Calculated properties

Compound  Space group  System  Functional  Result
NbPd2Au2  C2/m  gold-197 Mössbauer spectra  r2SCAN meta-GGA  ΔEQ(Au) -0.70 mm/s; gold electric field gradient (Vzz) -6.02 ×10²¹ V/m²; asymmetry parameter η of the Au EFG tensor 0.80
CsAu(NH3)  C2/c  gold-197 Mössbauer spectra  r2SCAN meta-GGA  ΔEQ(Au) 1.91 mm/s; gold electric field gradient (Vzz) 16.9 ×10²¹ V/m²; asymmetry parameter η of the Au EFG tensor 0.65
NiIrCuGa  Pmmm  iridium-193 Mössbauer spectra  r2SCAN meta-GGA  ΔEQ(Ir) -2.78 mm/s; iridium electric field gradient (Vzz) -17.4 ×10²¹ V/m²; asymmetry parameter η of the Ir EFG tensor 0.46
MgIrTaO6  P4_2nm  iridium-193 Mössbauer spectra  r2SCAN meta-GGA  ΔEQ(Ir) 4.09 mm/s; iridium electric field gradient (Vzz) 26.3 ×10²¹ V/m²; asymmetry parameter η of the Ir EFG tensor 0.23
Sr4Pt2Au  R-3m  gold-197 Mössbauer spectra  r2SCAN meta-GGA  ΔEQ(Au) -0.23 mm/s; gold electric field gradient (Vzz) -2.19 ×10²¹ V/m²; asymmetry parameter η of the Au EFG tensor 0.00
Pd3Au4Zn2  Immm  gold-197 Mössbauer spectra  r2SCAN meta-GGA  ΔEQ(Au) -0.65 mm/s; gold electric field gradient (Vzz) -5.59 ×10²¹ V/m²; asymmetry parameter η of the Au EFG tensor 0.76
LaIrAs2  R-3m  iridium-193 Mössbauer spectra  r2SCAN meta-GGA  ΔEQ(Ir) 0.70 mm/s; iridium electric field gradient (Vzz) 4.56 ×10²¹ V/m²; asymmetry parameter η of the Ir EFG tensor 0.00
Zr2AuGa2  P4/mbm  gold-197 Mössbauer spectra  r2SCAN meta-GGA  ΔEQ(Au) -0.67 mm/s; gold electric field gradient (Vzz) -6.30 ×10²¹ V/m²; asymmetry parameter η of the Au EFG tensor 0.00
Zr2Pd3Au  P4mm  197Au Mössbauer spectrum  r2SCAN meta-GGA  ΔEQ(Au) -1.91 mm/s; gold electric field gradient (Vzz) -18.0 ×10²¹ V/m²; asymmetry parameter η of the Au EFG tensor 0.00
La2IrSn2  C2/m  iridium-193 Mössbauer spectra  r2SCAN meta-GGA  ΔEQ(Ir) 2.40 mm/s; iridium electric field gradient (Vzz) 15.5 ×10²¹ V/m²; asymmetry parameter η of the Ir EFG tensor 0.12
Cs2Au2UTe4  C2/m  gold-197 Mössbauer spectra  r2SCAN+rVV10  ΔEQ(Au) 4.17 mm/s; gold electric field gradient (Vzz) 38.8 ×10²¹ V/m²; asymmetry parameter η of the Au EFG tensor 0.28
RbAu(SeO4)2  C2/m  gold-197 Mössbauer spectra  r2SCAN meta-GGA  ΔEQ(Au) -0.57 mm/s; gold electric field gradient (Vzz) -5.32 ×10²¹ V/m²; asymmetry parameter η of the Au EFG tensor 0.25
Cs5Au2  C2/c  gold-197 Mössbauer spectra  r2SCAN meta-GGA  ΔEQ(Au) 0.20 mm/s; gold electric field gradient (Vzz) 1.71 ×10²¹ V/m²; asymmetry parameter η of the Au EFG tensor 0.80
ScZr2Ir  Immm  iridium-193 Mössbauer spectra  r2SCAN meta-GGA  ΔEQ(Ir) -2.31 mm/s; iridium electric field gradient (Vzz) -13.3 ×10²¹ V/m²; asymmetry parameter η of the Ir EFG tensor 0.89
Sc3Ni2Ir  P4/mmm  iridium-193 Mössbauer spectra  r2SCAN meta-GGA  ΔEQ(Ir) 0.90 mm/s; iridium electric field gradient (Vzz) 5.83 ×10²¹ V/m²; asymmetry parameter η of the Ir EFG tensor 0.00
Ac2MgIrO6  P2_1/c  iridium-193 Mössbauer spectra  r2SCAN meta-GGA  ΔEQ(Ir) -4.21 mm/s; iridium electric field gradient (Vzz) -27.3 ×10²¹ V/m²; asymmetry parameter η of the Ir EFG tensor 0.09
Li2IrPdN  P4/mmm  iridium-193 Mössbauer spectra  r2SCAN meta-GGA  ΔEQ(Ir) -5.46 mm/s; iridium electric field gradient (Vzz) -35.4 ×10²¹ V/m²; asymmetry parameter η of the Ir EFG tensor 0.00
HfAu2Zn3  P6/mmm  197Au Mössbauer spectrum  r2SCAN meta-GGA  ΔEQ(Au) -1.02 mm/s; gold electric field gradient (Vzz) -9.64 ×10²¹ V/m²; asymmetry parameter η of the Au EFG tensor 0.00
Sr2IrIn6  P-3m1  193Ir Mössbauer spectrum  r2SCAN meta-GGA  ΔEQ(Ir) -1.16 mm/s; iridium electric field gradient (Vzz) -7.53 ×10²¹ V/m²; asymmetry parameter η of the Ir EFG tensor 0.00
La2Rh3IrSn4  P-4m2  iridium-193 Mössbauer spectra  r2SCAN meta-GGA  ΔEQ(Ir) 0.11 mm/s; iridium electric field gradient (Vzz) 0.71 ×10²¹ V/m²; asymmetry parameter η of the Ir EFG tensor 0.00
Zr3AuN  Cmcm  gold-197 Mössbauer spectra  r2SCAN meta-GGA  ΔEQ(Au) 3.59 mm/s; gold electric field gradient (Vzz) 32.1 ×10²¹ V/m²; asymmetry parameter η of the Au EFG tensor 0.59
L12 PdAu3  Pm-3m  gold-197 Mössbauer spectra  r2SCAN meta-GGA  ΔEQ(Au) 0.33 mm/s; gold electric field gradient (Vzz) 3.10 ×10²¹ V/m²; asymmetry parameter η of the Au EFG tensor 0.00
Zr3Ir2Zn3  P-62m  iridium-193 Mössbauer spectra  r2SCAN meta-GGA  ΔEQ(Ir) 4.19 mm/s; iridium electric field gradient (Vzz) 27.2 ×10²¹ V/m²; asymmetry parameter η of the Ir EFG tensor 0.00
La2Ir2Al  Immm  iridium-193 Mössbauer spectra  r2SCAN meta-GGA  ΔEQ(Ir) 5.56 mm/s; iridium electric field gradient (Vzz) 32.4 ×10²¹ V/m²; asymmetry parameter η of the Ir EFG tensor 0.85
Mg4AgAu2  R-3m  197Au Mössbauer spectrum  r2SCAN meta-GGA  ΔEQ(Au) 0.19 mm/s; gold electric field gradient (Vzz) 1.77 ×10²¹ V/m²; asymmetry parameter η of the Au EFG tensor 0.00
Ca2AuAl7  P-4m2  197Au Mössbauer spectrum  r2SCAN meta-GGA  ΔEQ(Au) -1.13 mm/s; gold electric field gradient (Vzz) -10.7 ×10²¹ V/m²; asymmetry parameter η of the Au EFG tensor 0.00
NiCu2Au  Pmmm  gold-197 Mössbauer spectra  r2SCAN meta-GGA  ΔEQ(Au) 1.44 mm/s; gold electric field gradient (Vzz) 13.5 ×10²¹ V/m²; asymmetry parameter η of the Au EFG tensor 0.04
TaNiIr  P6_3/mmc  iridium-193 Mössbauer spectra  r2SCAN meta-GGA  ΔEQ(Ir) -3.89 mm/s; iridium electric field gradient (Vzz) -25.2 ×10²¹ V/m²; asymmetry parameter η of the Ir EFG tensor 0.00
Mg4IrAu2  R-3m  iridium-193 Mössbauer spectra  r2SCAN meta-GGA  ΔEQ(Ir) -0.60 mm/s; iridium electric field gradient (Vzz) -3.89 ×10²¹ V/m²; asymmetry parameter η of the Ir EFG tensor 0.00
LaIrGe  P2_13  iridium-193 Mössbauer spectra  r2SCAN meta-GGA  ΔEQ(Ir) 4.74 mm/s; iridium electric field gradient (Vzz) 30.7 ×10²¹ V/m²; asymmetry parameter η of the Ir EFG tensor 0.00
Ba2Pd4AuSn3  P-4m2  197Au Mössbauer spectrum  r2SCAN meta-GGA  ΔEQ(Au) 1.39 mm/s; gold electric field gradient (Vzz) 13.2 ×10²¹ V/m²; asymmetry parameter η of the Au EFG tensor 0.00
MgIrIn  Fddd  iridium-193 Mössbauer spectra  r2SCAN meta-GGA  ΔEQ(Ir) -5.17 mm/s; iridium electric field gradient (Vzz) -32.7 ×10²¹ V/m²; asymmetry parameter η of the Ir EFG tensor 0.39